DFT results

With DFT-PBE, we obtain for orthorhombic Mo3Fe3Sn2 (Amm2) (+2.4% uniaxial strain along [001]) an average DOS within approximately ±0.2 eV of the Fermi level of 0.609 states/eV per atom, a spin polarization around the Fermi energy of 5.79 % and a largest single-site spin moment (m_max) of 2.476 μB. With SCAN, we obtain for rhombohedral Nb3W3PtAl (R3) (remark: doubtful: it includes the strain energy of another functional's geometry) an E_form of -0.23 eV/atom. Calculations on hexagonal silicon carbide (SiC) (P6_3/mmc) (on the lattice of GeC) with DFT-r2SCAN (remark: doubtful) yield a directional harmonic mean hole mass ⟨1/mh*⟩⁻¹ of 0.501 m_e. In the lab, unstrained SiC (6H, P63mc) shows a hole mass of 1 m_e. Calculations on tetragonal K2TaNbO6 (P4/mmm) (-1% biaxial strain in the (001) plane) with DFT-PBEsol yield an energy difference ΔE with respect to the unstrained lattice of 4.379 meV per atom and a mean biaxial stress (tension positive) of -5.212 GPa.